According to hybrid DFT (HSE06), substitutional nitrogen on the oxygen site in tetragonal Ge3O4 [#135] (8h site at (0.1, 0.62, 0)) (remark: further charges may be stable) has a transition level ε(0/−1) measured from the VBM of 0.60 eV and a transition level ε(0/−1) measured down from the CBM of 2.58 eV.
At the hybrid DFT (HSE06) level, substitutional tungsten on the hafnium site complexed with substitutional lanthanum on the zirconium site in monoclinic ordered Hf0.5Zr0.5O2 [#7] (ordered alloy phase) (remark: La_Zr–W_Hf(-7) may not be converged; some electrons of La_Zr–W_Hf(-7) may be the host's own; the host may rearrange around La_Zr–W_Hf(-7)) shows a metastable transition level ε(−6/−7) measured from the VBM of 5.50 eV and a metastable transition level ε(−6/−7) measured down from the CBM of 0.09 eV.
At the hybrid DFT (HSE06) level, interstitial silicon in diamond cubic Si (remark: shallow levels aren't counted) shows a most positive stable charge state of 2 e and a lowest stable charge state q_min of -1 e.
At the DFT (r2SCAN) level, the orthorhombic Ti3SiC (010) surface [#63] (half a plane of Si termination above 2 Ti) shows a specific surface energy of 2.3 J/m2.
According to r2SCAN with HSE06 band edges, substitutional aluminum on the magnesium site in orthorhombic magnesium tungsten nitride (Mg3WN4) [#31] (Wyckoff position 4b at (0.25, 0.33, 0.5), most favourable chemical potential limit for the defect) (remark: further charges may be stable) has an energy of defect formation with the Fermi level at the gap centre of 0.54 eV.
At the r2SCAN with HSE06 band edges level, O on N's site in InGaN2 [Pmc21] (site 2b at 0.5 0.36 0.14) shows a transition level ε(+1/0) measured from the VBM of 1.57 eV and a transition level ε(+1/0) measured down from the CBM of 0.01 eV.
At the r2SCAN with HSE06 band edges level, P on As's site in Ta4Co5As5 [I-4] (site 8g at 0.09 0.21 0.75) shows a zero-phonon energy for electron capture at a centre of charge +1 of 1.15 eV, a relaxation energy E_rel (electron capture, initial charge +1) of 0.33 eV, a mean energy of the phonons coupled to electron capture by a center of charge +1 of 29 meV, a lower bound to the Huang-Rhys S factor for electron capture at a centre in charge state +1 of 11.5, a classical barrier height Eb for radiationless electron capture at defect charge +1 of 0.52 eV and a PL peak position for radiative electron capture by the +1 charge state of 0.82 eV.
At the hybrid DFT (HSE06) level, the orthorhombic Ca4CN4 (101) surface [#62] (Ca termination above N, N (out of CN), Ca, C (out of CN) and N, from the bulk band edges) shows an E_vac − E_VBM of 3.2 eV.
According to r2SCAN+rVV10 with HSE06 band edges, substitutional nitrogen on the selenium site in triclinic cesium tin selenide (CsSnSe3) [#2] (Wyckoff 2i, at 0.19 0.62 0.61 in direct coordinates) has a transition level ε(0/−1) measured from the VBM of 1.51 eV and a transition level ε(0/−1) measured down from the CBM of 0.39 eV.
According to hybrid DFT (HSE06), substitutional gallium on the silicon site complexed with substitutional fluorine on the carbon site in 4H-SiC [#186] has a complex binding energy for F_C⁺³ + Ga_Si⁻¹ ⇌ (F_C–Ga_Si)⁺² (positive means attraction) of 2.32 eV and a complex binding energy for F_C⁺¹ + Ga_Si⁻¹ ⇌ (F_C–Ga_Si)⁰ (positive means attraction) of 1.34 eV.
At the r2SCAN with HSE06 band edges level, substitutional nitrogen on the oxygen site in rhombohedral yttrium iridium oxide (Y3IrO6) [#148] (crystallographic site 18f, atomic coordinates (0.03, 0.2, 0.89)) (remark: further charges may be stable) shows a number of unpaired electrons in the 0 charge state of 1 and a number of unpaired electrons in the -1 charge state of 0.00.
At the DFT (r2SCAN) level, the (100) surface of AgInP2O7 [P21/c] (ending in O over O and P) shows a displacement of surface oxygen atoms away from the middle of the slab of -0.04 Å.
At the hybrid DFT (HSE06) level, nickel in an interstitial position in monoclinic ZrO2 [#14] (remark: further charges may be stable) shows a transition level ε(+3/+2) measured from the VBM of 0.42 eV, a transition level ε(+3/+2) measured down from the CBM of 4.84 eV, a transition level ε(+2/+1) measured from the VBM of 2.77 eV, a transition level ε(+2/+1) measured down from the CBM of 2.48 eV, a transition level ε(+1/0) measured from the VBM of 4.41 eV and a transition level ε(+1/0) measured down from the CBM of 0.85 eV.
According to DFT (r2SCAN), the hexagonal Laves phase Fe2Ti (10-11) surface (half a plane of Fe termination above TiFe) has a specific surface energy of 2.7 J/m2.
According to r2SCAN+rVV10 with HSE06 band edges, O vacancy in PdSeO3 [P21/m] (site 4f at 0.3 0.54 0.29) has a number of unpaired electrons in the 0 charge state of 0.00 and a number of unpaired electrons in the -1 charge state of 1.
At the r2SCAN+U+rVV10 level, Mn3Cl7F [Cm] shows a nearest-neighbour bond length d(Mn–F) of 2.13 Å and a nearest-neighbour bond length d(Mn–Cl) of 2.29 Å.